* ScSbSe3 [R3m]: PET-OMAD-S+D3(BJ) (machine-learned potential) (remark: without LO-TO splitting) top optical phonon 272 cm-1
* NbMoReWS8 [Pmm2]: r2SCAN+D3(BJ) calculated band gap 0.00 eV
* HfNbTi2Si4 [Pmmm], +1.5% (100) biaxial strain: DFT (PBEsol) volume 15.5 Å³/atom
* calcium cyanamide [R-3m], strained +1.5% in shear between [0001] and [1-100]: DFT (PBE) mean electron mass 0.62 m_e
* CrGaO3 [R32], +1.5% (0001) biaxial strain: PET-OMat-S (machine-learned potential) energy relative to the unstrained cell 5.215 meV/atom, mean in-plane stress, positive in tension 5.426 GPa
* HgCd2Zn2S5 [R3m], +3% biaxial strain in the (0001) plane: DFT (PBEsol) hole mass (harmonic mean over directions) 0.245 m_e, energy relative to the unstrained cell 12.71 meV/atom, mean in-plane stress, positive in tension 2.934 GPa
* hexagonal chromium disilicide, uniaxial strain ε = +2% along [0001]: DFT (PBEsol) mean transverse strain -0.421 %
* CoNi4Si10 [I4/m], +1% (001) biaxial strain: MACE-MPA-0 (machine-learned potential) energy relative to the unstrained cell 1.509 meV/atom, mean in-plane stress, positive in tension 1.803 GPa
* FeCoB [Ima2]: DFT (PBEsol) (remark: doubtful) density of states within about 0.2 eV of the Fermi level 0.739 states/eV per atom
* HfTi2MoN4 [P3m1], under 6 GPa pressure: DFT (PBEsol) density of states within about 0.2 eV of the Fermi level 0.549 states/eV per atom
* SnHfO4 [Cmmm], with the lattice vectors of SnGeO4: DFT (PBEsol) calculated band gap 3.21 eV
* rock-salt calcium selenide [Fm-3m]: DFT (r2SCAN) volume 26.2 Å³/atom
* PtPd4CoSi3 [Pm], strained +2.25% in shear between [001] and [010]: WC calculated band gap 0.00 eV
* MoFeCuIn [P4mm]: PET-OMat-S (machine-learned potential) (remark: without LO-TO splitting) top optical phonon 256 cm-1
* ZrGeH2 [Pmm2]: TPSS calculated band gap 0.00 eV
* HfNb3N4 [R-3m]: DFT (PBEsol) energy of formation -1.41 eV/atom